DFT results

crystal, space group, system, method, remark, result
Ta3N5, Cmcm, -, r²SCAN, -, VBM shift per unit temperature at 300 K excluding lattice expansion 0.06 meV/K; zero-point shift ΔE_VBM without lattice expansion 83 meV; fixed-lattice ΔE_VBM(300 K) 90 meV
InCoSr2O5, Cmc2_1, -, r2SCAN+U, -, root mean square displacement (RMSD) of Sr along the crystallographic a axis at 298 K 0.074 Å; rms displacement u_rms of Sr along [010] at T = 298 K 0.079 Å; rms thermal displacement of Sr atoms parallel to c at 298 K 0.099 Å; root mean square displacement (RMSD) of Co along the crystallographic a axis at 298 K 0.091 Å; rms displacement u_rms of Co along [010] at T = 298 K 0.095 Å; rms thermal displacement of Co atoms parallel to c at 298 K 0.094 Å
USr6O8, Fm-3m, at 300 K, r2SCAN+U, -, frequency ω at which the normalized cumulative κL of 100 nm grains reaches 50% 61 cm⁻¹; frequency ω at which the normalized cumulative κL of 100 nm grains reaches 90% 215 cm⁻¹
MgSrSi, Pnma, hole carriers, r2SCAN with spin–orbit coupling, "The undoped crystal's own electrons and holes change the coefficient by 10 μV/K or more up to 10¹⁸ per cm³ at 300 K, up to 10¹⁹ at 600 K and up to 10²⁰ at 900 K, and the second set's often at heavier doping and lower temperature too. Those values, of which some even have their sign reversed, hang on the gap, and on giving electrons and holes the same relaxation time. r2SCAN usually makes a gap too narrow. HSE06 gives these bands a gap of 0.35 eV", max. power factor/τ (T = 300 K) 7.2 ×10¹⁰ W/(m K² s); max. power factor/τ (T = 600 K) 22 ×10¹⁰ W/(m K² s); max. power factor/τ (T = 900 K) 37 ×10¹⁰ W/(m K² s)
CdHg2TeSe2, Cmc2_1, -, HSE06 with spin–orbit coupling, -, undoped thermopower S at 300 K with relaxation time inversely proportional to the DOS -458 μV K⁻¹; undoped thermopower S at 600 K with relaxation time inversely proportional to the DOS -208 μV K⁻¹; undoped thermopower S at 900 K with relaxation time inversely proportional to the DOS -136 μV K⁻¹
MoTiBa3O8, R3m, -, r²SCAN, -, orientationally averaged clamped-ion permittivity 3.65
Cu2SiSe3, Cmc21, at 300 K, r²SCAN, -, phonon thermal conductivity in the a direction inside one 100 nm grain 1.7 W m⁻¹ K⁻¹; lattice thermal conductivity along the b axis within a single 100 nm grain 1.7 W m⁻¹ K⁻¹; κL along c in a single 100 nm grain 2.0 W m⁻¹ K⁻¹
orthorhombic Cu2GeSe3, -, -, r²SCAN, -, relative change in cell parameter a (%) for a relative volume change of 1% 0.35; Δb/b (%) per 1% ΔV/V 0.32; percent change in lattice parameter c per 1% change in volume 0.33
Ag2B2Se3S, C2, -, r²SCAN, -, largest phonon frequency in the Brillouin zone 665 cm⁻¹; highest longitudinal-optic mode frequency at the Brillouin zone centre 647 cm⁻¹; average phonon frequency 249 cm⁻¹; Debye temperature from the mean lattice vibrational frequency 478 K; widest phononic band gap 109 cm⁻¹; zero-point energy 46.4 meV atom⁻¹
MgKSb, P4/nmm, hole carriers, HSE06 with spin–orbit coupling, -, thermoelectric power at 300 K and a carrier density of 1e+18 cm⁻³ 492 μV K⁻¹; thermoelectric power at 300 K and a carrier density of 1e+19 cm⁻³ 294 μV K⁻¹; thermoelectric power at 300 K and a carrier density of 1e+20 cm⁻³ 111 μV K⁻¹; thermoelectric power at 300 K and a carrier density of 1e+21 cm⁻³ 38 μV K⁻¹
DyAgTe2, P-421m, at 300 K, r2SCAN+rVV10, -, frequency ω at which the normalized cumulative κL of 100 nm grains reaches 50% 32 cm⁻¹; frequency ω at which the normalized cumulative κL of 100 nm grains reaches 90% 92 cm⁻¹
BaGe2As2, P4_2mc, -, r2SCAN with spin–orbit coupling, "The undoped crystal's own electrons and holes change the coefficient by 10 μV/K or more up to 10¹⁸ per cm³ at 600 K and up to 10¹⁹ at 900 K, and the second set's often at heavier doping and lower temperature too. Those values hang on the gap, and on giving electrons and holes the same relaxation time. r2SCAN usually makes a gap too narrow. HSE06 gives these bands a gap of 0.69 eV", "ratio of a-axis electrical conductivity to relaxation time at 300 K without doping 0.00047 ×10¹⁸ per Ω m s; ratio of a-axis electrical conductivity to relaxation time at 600 K without doping 0.079 ×10¹⁸ per Ω m s; ratio of a-axis electrical conductivity to relaxation time at 900 K without doping 0.55 ×10¹⁸ per Ω m s; conductivity-to-relaxation-time ratio (undoped, c direction, 300 K) 0.00034 ×10¹⁸ per Ω m s; conductivity-to-relaxation-time ratio (undoped, c direction, 600 K) 0.055 ×10¹⁸ per Ω m s; conductivity-to-relaxation-time ratio (undoped, c direction, 900 K) 0.37 ×10¹⁸ per Ω m s"
CdZnS2, P3m1, -, r²SCAN, signs depend on the cell's orientation, piezoelectric coefficient d15 -9.0 pC/N; piezoelectric coefficient d22 5.1 pC/N; piezoelectric coefficient d31 -2.4 pC/N; piezoelectric coefficient d33 3.8 pC/N
laurionite-type SrOHI, -, -, r²SCAN, -, per-axis rms displacement of Sr atoms from equilibrium at 298 K 0.134 Å; per-axis rms displacement of O atoms from equilibrium at 298 K 0.130 Å; per-axis rms displacement of H atoms from equilibrium at 298 K 0.221 Å; per-axis rms displacement of I atoms from equilibrium at 298 K 0.141 Å
C6H4N10S2Zn, C2/c, -, r2SCAN+rVV10, -, mean phonon frequency ⟨ω⟩ for Zn atoms 184 cm⁻¹; mean phonon frequency ⟨ω⟩ for C atoms 847 cm⁻¹; mean phonon frequency ⟨ω⟩ for N atoms 702 cm⁻¹; mean phonon frequency ⟨ω⟩ for H atoms 1643 cm⁻¹; mean phonon frequency ⟨ω⟩ for S atoms 222 cm⁻¹
Ta2MgO6, Pbcn, hole carriers, r2SCAN with spin–orbit coupling, "The holes are so heavy that they may hop rather than move in bands, which the calculation assumes", thermoelectric power at 900 K and a carrier density of 1e+18 cm⁻³ 869 μV K⁻¹; thermoelectric power at 900 K and a carrier density of 1e+19 cm⁻³ 671 μV K⁻¹; thermoelectric power at 900 K and a carrier density of 1e+20 cm⁻³ 473 μV K⁻¹; thermoelectric power at 900 K and a carrier density of 1e+21 cm⁻³ 276 μV K⁻¹